Calculated properties

Compound; Symmetry; Case; Theory; Remark; E_surf [J/m^2]
GdGa3(BO3)4; R32; (10-11) surface; DFT (r2SCAN); -; 0.90
RbGeIO6 (0001) surface; #149; -; DFT (r2SCAN); -; 0.39
Y5Ir4Ge10 (001) surface; #127; -; DFT (r2SCAN); -; 1.49
GeSiSe3 (001) surface; #12; -; r2SCAN+rVV10; -; 0.14
calcium monoaluminate (11-22) surface; #173; -; DFT (r2SCAN); -; 1.56
Zn4B6O13 (111) surface; #217; -; r2SCAN+rVV10; may be polar; 1.53
PbW2O8; P2/c; (11-3) surface; DFT (r2SCAN); -; 0.61
Zr4GeSb7; Pm; (102) surface; DFT (r2SCAN); -; 0.95
TlBS2 (01-12) surface; #166; -; r2SCAN+rVV10; -; 0.31
Sc3IrSi3 (312) surface; #62; -; DFT (r2SCAN); -; 1.70
Cs2Rb2O (130) surface; #55; -; r2SCAN+rVV10; perhaps lowered by a distortion; 0.14
SrPd6Sn4 (30-31) surface; #187; -; DFT (PBEsol); -; 1.07
U2V2O11; P21/c; (10-2) surface; DFT (r2SCAN); -; 0.38
La4MnOS6 (10-10) surface; #186; -; DFT (r2SCAN); -; 0.66
Cu3HgTe2 (001) surface; #12; -; r2SCAN+rVV10; -; 0.23
LiBi4Nb3O14 (111) surface; #15; -; r2SCAN+rVV10; perhaps lowered by a distortion; 0.99